revTPSS gives TaVN2 (space group No. 123) (remark: doubtful) an E_form of -1.01 eV atom⁻¹.
DFT-LDA predicts that GeSiS2Se2 (space group C2) (+0.5% uniaxial strain along [001]) has a longest Ge bond length in the first coordination shell of 2.356 angstrom and a mean lateral strain ε_lat of -0.093 %.
Measurements on VN (NaCl type, Fm-3m) find a band gap of 0 eV (a metal, no gap). DFT (PBEsol) gives vanadium mononitride (VN) (space group No. 186) a computed band-gap energy of 0.00 eV.
GFN1-xTB (tight binding) gives GeSi2N4 (space group No. 6) (biaxial ε∥ = -2.4%, (100) plane) a hole effective mass mh* harmonically averaged over directions of 2.152 mₑ, an E(ε) − E(0) of 12.96 meV atom⁻¹ and an average in-plane stress (tensile positive) of -7.476 GPa.
r2SCAN meta-GGA predicts that SrZrSi2 (space group No. 38) has an electronic density of states at the Fermi level N(EF) of 0.466 states/eV per atom and an average Fermi velocity of 4.303 10⁵ m/s.
r²SCAN+D3(BJ) predicts that CdIn2SiO6 (space group P-6m2) has an E_form of -1.74 eV atom⁻¹.
GW (G0W0@PBE) predicts that ScCu2AlO4 (space group No. 164) (at the lattice parameters of ScCu2GaO4) has a computed lowest direct bandgap of 3.680 eV.
SevenNet-0 (machine-learned potential) gives KBiZr2O6 (space group No. 25) (remark: without LO-TO splitting) an ω_max(Γ) of 697 cm⁻¹.